First-principles data

triclinic protactinium uranium hafnium phosphide Pa2U2Hf5P10 in P-1 was studied in r2SCAN meta-GGA, where its net magnetization equals 0.00 μB per atom.
Within r2SCAN meta-GGA, tetragonal copper titanium ruthenium oxide CuTiRuO6 in P42nm is found to have a net magnetization of 0.11 μB per atom.
Within r2SCAN meta-GGA, orthorhombic Sr2CaONF in Imm2 is found to have a net magnetization of 0.00 μB per atom.
Within r2SCAN meta-GGA, InTi8Sn7F48 in Cmmm is found to have a net magnetization of 0.00 μB per atom.
monoclinic gallium tantalum molybdenum telluride GaTaMo2Te3 in P21/m was studied in r2SCANh, where its net magnetization equals 0.00 μB per atom.
orthorhombic titanium niobium carbide TiNb3C4 in Cmmm was studied in r2SCAN meta-GGA, where its net magnetization equals 0.00 μB per atom.
Within r2SCAN meta-GGA, Mg3Pt5B in Pmc21 is found to have a net magnetization of 0.00 μB per atom.
Within DFT (PBEsol), hexagonal Pd (palladium) in P-62m is found to have a net magnetization of 0.00 μB per atom.
tetragonal intermetallic Sc2ZrTaOs4 in P4/mmm was studied in r2SCAN meta-GGA, where its net magnetization equals 0.00 μB per atom.
LiSr7Bi3Te3 in R3 was studied in r2SCAN+rVV10, where its net magnetization equals 0.00 μB per atom.
Within r2SCAN meta-GGA, orthorhombic rubidium niobium oxide Rb3NbO4 in Pnma is found to have a net magnetization of 0.00 μB per atom.
tetragonal Be2Cl3F in I41/acd was studied in DFT (PBEsol), where its net magnetization equals 0.00 μB per atom.
Within r2SCAN meta-GGA, tetragonal intermetallic ThCoGa in P4/nmm is found to have a net magnetization of 0.00 μB per atom.
UW23N48 in C222 was studied in r2SCANh, where its net magnetization equals 0.00 μB per atom.
Within r2SCAN meta-GGA, orthorhombic magnesium cadmium nickel oxide MgCdNiO4 in Imma is found to have a net magnetization of 0.00 μB per atom.
rhombohedral CdInSbTe in R3m was studied in HSE06+D3, where its net magnetization equals 0.00 μB per atom.
Within r2SCAN+rVV10, rhombohedral KIn(SH)3 in R-3 is found to have a net magnetization of 0.00 μB per atom.
rhombohedral BaAl2O4 (barium aluminum oxide) in R-3m was studied in r2SCAN meta-GGA, where its net magnetization equals 0.00 μB per atom.
Within r2SCAN meta-GGA, triclinic gadolinium vanadium oxide Gd12V11O36 in P-1 is found to have a net magnetization of 1.10 μB per atom.
Within r2SCAN meta-GGA, BaSr5O6 in C2/m is found to have a net magnetization of 0.00 μB per atom.
monoclinic N3S4O2F in P21/c was studied in r2SCAN+rVV10, where its net magnetization equals 0.00 μB per atom.
trigonal silver scandium telluride AgScTe2 in P3m1 was studied in r2SCAN+rVV10, where its net magnetization equals 0.00 μB per atom.
Within r2SCAN meta-GGA, orthorhombic titanium indium boride TiInB in Cmcm is found to have a net magnetization of 0.00 μB per atom.
tetragonal magnesium beryllium tin phosphide MgBeSn2P4 in I-4 was studied in HSE06 hybrid DFT, where its net magnetization equals 0.00 μB per atom.